Calculated properties

## ScTc2Be9 (P6_3/mmc)
r²SCAN results
smallest beryllium–beryllium separation d_min: 2.15 Å
nearest-neighbour Tc–Be distance: 2.49 Å
nearest-neighbour Sc–Be distance: 2.54 Å

## FeP3 (P-1)
r²SCAN results
electron effective mass m*: 1.60 m₀

## MnFeSi4 (P4/mmm)
r²SCAN results
net magnetization: 0.14 T
electron spin polarisation at εF: -37 %

## CrSiS3 (R-3)
r2SCAN+rVV10 results
electron effective mass mn* (density of states): 5.4 m₀
Nc at 300 K: 3.2e+20 per cm³
gap to the next-higher conduction band in the same spin channel: 0.15 eV
hole effective mass: 4.5 m₀
effective hole mass for density of states calculations: 12 m₀
effective density of states in the valence band at 300 K: 1e+21 per cm³

## Rb2TlVSe4 (I-42m)
HSE06 results
theoretical minimum direct band gap: 2.32 eV
theoretical band gap including spin-orbit coupling: 2.21 eV
theoretical minimum direct band gap with spin-orbit coupling: 2.28 eV

## Ca2AuGe2Si (Fmmm)
r²SCAN results
real part of the dielectric function at 633 nm: 14
absorptive part ε2 of the complex permittivity for 633 nm light: 14

## LaPTe (P2_1/m)
r2SCAN+rVV10 results
ρλ product along the least favorable axis: 101 ×10⁻¹⁶ Ω m²

## Cu2GaSeS2 (Cc)
r²SCAN results
single-crystal elastic constant C46: -10.7 GPa